1. hydroxylated α-cristobalite SiO2(101) with 4.9 single silanols per nm², reaction O-Mn(iPr-amd)* + NH3 → O-Mn(NH2)* + HiPr-amd (co-reactant's ligand exchange; following O-H* + Mn(iPr-amd)2 → O-Mn(iPr-amd)* + HiPr-amd; the grafted Mn is bonded to one O and one OH of the surface; iPr-amd = N,N'-diisopropylacetamidinato), surface supercell of 1.63 nm²: transition-state theory on HSE06-D3(BJ)//r²SCAN+rVV10 (remark: r2SCAN+rVV10 missed its lab check on barriers; a barrierless path may exist) base-10 logarithm of the rate constant (s⁻¹) at 400 °C, with the adsorbed state as the initial state 6.1